{"compound": "Al1 As4 B1 In2", "space_group": "Amm2, #38", "system": "on the lattice of In2AlBP4", "method": "r²SCAN", "strong-absorption edge at α = 10 × 10⁴ cm⁻¹ [eV]": 2.094, "spectral reflectance at 589 nm [%]": 33.62, "refractive index at a wavelength of 589 nm": 3.694, "extinction coefficient k at 589 nm": 0.478, "refractive index at a wavelength of 193 nm": 1.559, "extinction coefficient k at 193 nm": 2.882}